Compound & Symmetry & System & Theory & Remark & Result \\
\hline
Cu & Fm-3m & ordered alloy with tantalum at a site fraction x = 1/16 on the copper sublattice, charge-neutral Cu15Ta supercell (Im-3m) under uniaxial tensile stress along [110] & DFT (r2SCAN) & - & distance between the Cu-Cu neighbours that the load stretches most (at 0% tensile strain) 2.526 Å; distance between the Cu-Cu neighbours that the load stretches most (at 1% tensile strain) 2.558 Å; distance between the Cu-Cu neighbours that the load stretches most (at 2.5% tensile strain) 2.608 Å; distance between the Cu-Cu neighbours that the load stretches most (at 5% tensile strain) 2.692 Å; distance between the Cu-Cu neighbours that the load stretches most (at 6.2% tensile strain) 2.734 Å; distance between the Cu-Cu neighbours that the load stretches most (at 7.5% tensile strain) 2.775 Å \\
reaction [CoCl2]2(g) + 8 SiHCl3(g) → Co2Si(s) + 7 SiCl4(g) + 4 H2(g) & - & - & ωB97M-V with measured sublimation enthalpies and rev-vdW-DF2's formation energy of the solid & this method missed its lab check & reaction enthalpy at 298 K -4.96 eV \\
bare CoSi2(111), ending in a Si-Co-Si trilayer & - & ordered monolayer of the thiol C8H18S (R-SH → RS* + ½ H2, R = octyl), 2-molecule cell, 5.47 molecules/nm² & BEEF-vdW on rev-vdW-DF2 geometries & this kind of calculation missed its lab check; such changes were mostly too negative & change in work function on coating -2.33 eV \\
hydroxylated w-ZnO(0001) with a bridging OH coverage of 5.6 nm⁻² & - & surface Zn atom (bonded to 3 O; 1.5 Å below the adsorbate-free surface's top heavy atom) beside intact adsorbed MoF6, areal coverage of 0.92 per square nanometer & r²SCAN ΔSCF on r²SCAN+rVV10 geometries & its lab check passed, but had no case like this; the slab has an unscreened polarization field; partly dissociated, with a bond stretched by over 18%; the slab's own field lowers the top's lines by roughly 0.2 eV against the substrate's; a bond of the surface opens & core-level Zn 2p3/2 binding-energy shift (relative to the substrate's own line) 1.06 eV; initial-state part of the Zn 2p3/2 shift (relative to the substrate's own line) 0.98 eV \\
AlN(10-10) with one OH on each surface Al atom and one H on each surface N atom & - & surface O atom (bonded to H and Al, and to In of the adsorbate; accepting an H bond from N, donating an H bond to O; level with the adsorbate-free surface's top heavy atom) beside intact adsorbed InMe3, areal coverage of 1.08 per square nanometer & r²SCAN ΔSCF on r²SCAN+rVV10 geometries & its lab check passed, but had no case like this; the surface is metastable, as it has a lower form & core-level O 1s binding energy (from the vacuum level of the adsorbate-free surface, calibrated to one measured line) 536.46 eV \\
AlInP2 & P-4m2 & point defect Na_Al & hybrid DFT (HSE06) & a charge may not be stable; a further charge may be stable & highest stable charge 4 e \\
TiSi2 & Fddd & point defect P_i, other low-energy position, P in place of a host Si pushed off-site, P neighbors Ti ×5 and Si ×6, P offset 0.00 Å from the nearest regular Si lattice site & RPBE on rescaled r²SCAN geometries & not checked against measurements; the lowest interstitial has a host atom off its site, which may take a high barrier to reach & relative energy (above r2SCAN's most stable site, which has P next to 5 Ti and 9 Si, host Si displaced off the lattice sites; without zero-point energy) 0.00 eV \\
amorphous In-Ga-Zn-O (In:Ga:Zn = 2:1:3) & - & In atom (neighbours O at 2.10, 2.12, 2.19, 2.22, 2.22 and 2.29 Å; nearest metal Zn at 2.97 Å; 5.39 Å from the defect) at an O vacancy holding one H (charge 0; as H on metal; the missing O was bonded to 1 In and 2 Zn; nearest metals Zn at 1.9 Å, In at 2.2 Å, Zn at 2.2 Å, In at 2.8 Å and Zn at 3.1 Å) & LAK on r²SCAN geometries & not checked against measurements; a learned potential made the glass; it may ionize in a larger cell; the isotropic part lacks core polarization; this form is never the stable one in HSE06 & isotropic ¹¹⁵In hyperfine coupling 68.5 MHz; principal ¹¹⁵In hyperfine value (smallest in size) 65.5 MHz; principal ¹¹⁵In hyperfine value (middle in size) 65.8 MHz; principal ¹¹⁵In hyperfine value (largest in size) 74.1 MHz \\
ferroelectric orthorhombic HfO2 & - & Sc_Hf–F_O pair, charge -1, spin 1/2, on the O site with 3 Hf at a mean 2.10 Å, about C1 symmetry, nucleus: Hf with 7 O at 2.05 to 2.23 Å, 3.41 Å from the atom with the most spin & PBEsol on HSE06 geometries & hardly checked against measurements for such a metal; this charge is never the stable one; the electron may be partly the host's own; the orbital term is left out, and may be large; the isotropic part lacks core polarization & isotropic ¹⁷⁷Hf hyperfine coupling a 32.2 MHz; axial ¹⁷⁷Hf hyperfine coupling b (A∥ = a + 2b) -1.07 MHz \\
single ruthenium adatom on platinum (111) subjected to 3% in-plane biaxial compression & - & - & DFT-PBEsol & not checked against measurements & hopping diffusion barrier in the easiest direction 0.171 eV \\
uncoated ZrN(100) substrate & - & ordered monolayer of the thiol C10H5F17S (R-SH → RS* + ½ H2, R = 1H,1H,2H,2H-perfluorodecyl), 2-molecule cell, 3.18 molecules/nm² & BEEF-vdW on rev-vdW-DF2 geometries & not checked against measurements & reaction energy per molecule (from the uncoated surface and the gas, negative if favourable) -2.47 eV; work function of the uncoated surface 2.71 eV \\
SF6 adsorbed on hydroxylated β-Ga2O3(010) with 5.8 terminal OH and 5.8 bridging OH per nm² & - & non-dissociative adsorption, θ = 0.73 nm⁻² & r²SCAN+rVV10 & - & net Bader charge on the adsorbate -0.03 e; vacuum level shift on adsorption -0.10 eV \\
alpha-quartz SiO2 & - & H_i–Ge_Si pair, overall spin moment 1 μB when the defect charge is 0, 0 μB when it is -1 & HISS & it has rearranged away from the named sites; one charge is never the lowest (negative U); such values missed their lab check & emission width at 0 K (electron capture at charge 0) 0.58 eV; emission width at 0 K (hole capture at charge -1) 0.57 eV \\
reaction Ru(chd)(CO)3* → Ru(CO)3* + chd* on Al-terminated RuAl(100) precovered with 6.2 CH3 per nm² & - & 1.61 nm² cell, chd: 1,3-cyclohexadiene & optB88-vdW//rev-vdW-DF2 & the same calculation in rev-vdW-DF2 missed its lab check on clean surfaces' barriers; the clean surface's value is doubtful; DFT didn't follow the whole path; it binds differently on the clean surface & energy of the transition state less that on the clean surface, both relative to the gas 0.68 eV \\
a-Ta2O5 with OH coverage of 4.7 nm⁻² & - & C atom (bonded to 3 H and C) of intact adsorbed EtSH, areal coverage of 0.79 per square nanometer & r²SCAN ΔSCF on r²SCAN+rVV10 geometries & not checked against measurements; one small patch, and a learned potential made the glass; the surface is metastable, as it has a lower form & core-level C 1s binding-energy shift (relative to C bonded to 3 H and C in gaseous EtSH) -1.27 eV; initial-state part of the C 1s shift (relative to C bonded to 3 H and C in gaseous EtSH) 0.03 eV; final-state (screening) part of the C 1s shift (relative to C bonded to 3 H and C in gaseous EtSH) -1.30 eV \\
single Nb adatom on clean Ge(100)-p(2×2) with buckled dimers & - & not reacted with the substrate & DFT-PBEsol & the same calculation in r2SCAN+rVV10 missed its lab check; may include a change of the surface itself; the program warned about an electronic state & binding energy against the free atom (positive if bound) 6.51 eV \\
SiO2 on Si0.75Ge0.25(001) strained to Si & - & O atom (bonded to 2 Si at 1.60 to 1.64 Å with an angle of 150°; 3.0 Å from the defect's centre; 4.2 Å into the amorphous SiO2 from the interface) at interstitial H (charge -1; 4.5 Å into the amorphous SiO2 from the interface) in a stack & r²SCAN ΔSCF on HSE06 geometries & atoms' shifts narrowly missed their lab check; one small model of the interface; the alloy is an ordered stand-in & core-level O 1s binding-energy shift (relative to the mean line inside the amorphous SiO2 without the defect) -1.08 eV \\
amorphous In-Ga mixed oxide with a molar In-to-Ga ratio of 1:1 & - & O atom (bonded to 1 In and 2 Ga; 1.63 Å from the defect) at interstitial H (charge -1; as a hydroxyl; nearest metals Ga at 2.3 Å, Ga at 2.6 Å, In at 2.6 Å, Ga at 2.6 Å and In at 2.7 Å) & HSE06 on r²SCAN geometries & such values missed their lab check; a learned potential made the glass; metals trap two of the electrons, and in HSE06 such forms are almost never as stable as charge +1; includes a lasting rearrangement of the glass & quadrupole coupling C_Q of ¹⁷O 3.24 MHz \\
4H-SiC(0001), with one OH on each top Si atom & - & reaction O-H* + WF6 → O-WF5* + HF (first ligand exchange), 0.98 nm² cell & RPBE//r²SCAN+rVV10 & not checked against measurements; on the hexagonally stacked one of this polytype's two terraces & reaction energy (from the separated reactants to the separated products) 0.93 eV; reaction energy (from the separated reactants to the adsorbed products, before desorption) 1.06 eV; desorption energy of the gaseous product -0.13 eV \\
gaseous Zn(CH2Ph)Cl & - & name: (benzyl)chlorozinc & G0W0@ωB97X-D3(BJ)//ωB97X-D3(BJ) & not checked against measurements & binding energy of occupied level 14 (counted from the highest, with levels of like energy grouped) 17.6 eV; binding energy of occupied level 15 (counted from the highest, with levels of like energy grouped) 17.7 eV; binding energy of occupied level 16 (counted from the highest, with levels of like energy grouped) 19.1 eV; binding energy of occupied level 17 (counted from the highest, with levels of like energy grouped) 19.8 eV; binding energy of occupied level 18 (counted from the highest, with levels of like energy grouped) 21.8 eV; binding energy of occupied level 19 (counted from the highest, with levels of like energy grouped) 23.6 eV \\
amorphous In-Ga oxide (In:Ga = 2:1) & - & In atom (bonded to 6 O; 3.77 Å from the defect) at an O vacancy (charge +2; the missing O was bonded to 2 In and 1 Ga; nearest metals Ga at 1.9 Å, In at 2.5 Å, In at 2.8 Å, In at 3.2 Å and In at 3.6 Å) & DFT (r2SCAN) & such values missed their lab check, which had only other elements; a learned potential made the glass; includes a lasting rearrangement of the glass & quadrupole coupling C_Q of ¹¹⁵In -326 MHz; field-gradient asymmetry η 0.24 \\
rhombohedral AlLaO3 & R-3c & H_i–Ca_La pair, lowest formation energy configuration for each q & hybrid DFT (HSE06) & rough, as the host's stress is far from linear; the pair may not be bound; it may have changed its form; not checked against measurements & transition level above the valence band top at -1% strain under uniaxial stress along [100] in the most favourable orientation (0/-2) 4.499 eV; transition level above the valence band top at +1% strain under uniaxial stress along [100] in the most favourable orientation (0/-2) 4.510 eV \\
aqueous acid–base equilibrium [Ru(C10H13N2O8)(H2O)] ⇌ H⁺ + [Ru(C10H12N2O8)(H2O)]⁻ & - & ligand, in any protonation state: ethylenediaminetetraacetate & PBE0-D3(BJ)/SMD//B3LYP-D4 with 12 explicit outer waters & the same calculation in ωB97M-V/SMD missed its lab check; the method's mean absolute error on like measurements is 2.2 log units; a structure keeps a stray imaginary mode & pKa at 25 °C -0.5 \\
2-atom Mn cluster on TiN(111) capped by 1 ML O occupying the N sites of the following layer & - & most stable configuration found, no reaction with the surface & RPBE & the same calculation in r2SCAN+rVV10 missed its lab check; an idealized termination & binding energy per atom against isolated adatoms (positive if bound) -0.18 eV; energy to detach one atom as an isolated adatom -0.36 eV; binding energy per atom against free atoms (positive if bound) 1.90 eV \\